Formula, Symmetry, System, Method, Adsorption energy of undissociated H₂O with the run's XC functional [eV]
CdPt₃O₆, "Cmmm, No. 65", (021) surface, DFT (r2SCAN), -1.16